We ran harmonic phonons (r²SCAN+U, with PBEsol+U's Born charges) on FeWO4 (space group P-1) (element: O) and found that its RMS displacement of O along one axis at 0 K (r2SCAN+U) is 0.0544 Å and its RMS displacement of O along one axis at 298 K (r2SCAN+U) is 0.081 Å.